When MgZnGeS₄ (I-4, No. 82) is calculated with PET-OMat-S+D3(BJ) (machine-learned potential), the lowest optical phonon frequency at Γ (imaginary shown as negative) is 101.2 cm-1.

We ran r2SCAN on Ga3Al5As8 (P3m1) and found that its volumetric mass density is 4.286 g/cm^3, its nearest-neighbor distance averaged over all atoms is 2.454 angstrom, its unit cell dimension a is 4.002 angstrom, its length of lattice vector c is 26.36 angstrom and its average nearest-neighbor distance at the 4-coordinate As site is 2.457 angstrom.

We ran r2SCAN on Sc₂Au₂CuAg (I4/mmm, No. 139) and found that its unit cell dimension a is 4.929 angstrom, its length of lattice vector c is 17.32 angstrom, its volumetric mass density is 10.34 g/cm^3 and its nearest-neighbor distance averaged over all atoms is 2.834 angstrom.

When CsInSe (C2/m, No. 12) is calculated with r2SCAN, the enthalpy of formation is -0.9 eV/atom.

We ran DD-RSH-CAM on LuSc₂AlO₆ (R3, No. 146) and found that its computed energy gap is 8.1 eV.

We ran B1WC on Sr2PbO4-type Cd₂SnO₄ (under +1.2% shear between [001] and [010]) and found that its computed minimum direct band gap is 1.872 eV.

When BaMg₂AgAl (I4mm, No. 107) is calculated with PBEsol, the average DOS within approximately ±0.2 eV of the Fermi level is 0.803 states/eV per atom, the Hill-averaged shear modulus GH is 9.73 GPa, the Hill Young's modulus EH is 26.99 GPa, the elastic stiffness c11 is 61.93 GPa, the elastic stiffness c12 is 20.59 GPa and the elastic stiffness c13 is 37.87 GPa.

We ran r2SCAN on La₃Zn₂ (I4/mmm, No. 139) and found that its average DOS within approximately ±0.4 eV of the Fermi level is 0.991 states/eV per atom.